With PBE, we obtain for SrHCl (P63/mmc) a bulk modulus K of 34 GPa.
Calculations on B₇N₂P₃As₂ (Imm2, #44) with GFN1-xTB (tight binding) yield a bulk modulus K of 188 GPa.
With r²SCAN, we obtain for rock-salt GaAs (Fm-3m) a bulk modulus K of 83 GPa. Measurements on GaAs (F-43m) find a bulk modulus of 74.8 GPa (single crystal, 300 K, from single-crystal elastic constants).
Calculations on TaNbP₂ (P6̄m2, #187) with PET-OMat-S (machine-learned potential) yield a bulk modulus K of 193 GPa.